crystal  space group  case  method  remark  log10 of the vacancy concentration per host atom required to trap 50% of the Cl at 100 °C  log10 of the vacancy concentration per host atom required to trap 50% of the Cl at 400 °C  log10 of the vacancy concentration per host atom required to trap 50% of the Cl at 800 °C
ZrSi2  Cmcm  Cl trapped at a vacancy of Zr  r2SCAN+rVV10 on rescaled r2SCAN geometries  not checked against measurements  -31.6  -17.6  -11.2
Pd2Si (palladium silicide)  P-62m  Cl trapped at a vacancy of Pd, most stable of the nonequivalent Pd vacancy sites  DFT (r2SCAN)  not checked against measurements  -19.0  -11.0  -7.3
WC (tungsten carbide)  P-6m2  Cl trapped at a vacancy of C  r2SCAN+rVV10 on rescaled r2SCAN geometries  not checked against measurements; the small cell strains the interstitial, raising its energy  -107.0  -59.0  -36.8
Ta2AlC  P63/mmc  Cl trapped at a vacancy of Ta  RPBE on rescaled r2SCAN geometries  not checked against measurements  -22.9  -13.1  -8.5
TiAlN2 (titanium aluminum nitride)  I4_1/amd  Cl trapped at a vacancy of Al  r2SCAN+rVV10 on rescaled r2SCAN geometries  not checked against measurements; the small cell strains the interstitial, raising its energy; the lone vacancy reconstructs, with one Ti atom moved from its own site to a site of Al  -23.2  -12.7  -7.8
V2AlC (vanadium aluminum carbide)  P6_3/mmc  Cl trapped at a vacancy of Al  DFT (r2SCAN)  not checked against measurements  -51.9  -29.3  -18.8
Ti2AlC (titanium aluminum carbide)  P6_3/mmc  Cl trapped at a vacancy of Al  DFT (r2SCAN)  not checked against measurements  -50.9  -28.9  -18.7